Simulation summary

SnS2, two-dimensional crystal, both in-plane lattice constants changed by +1% / LDA (VWN) / calculated E_g^dir: 1.697 eV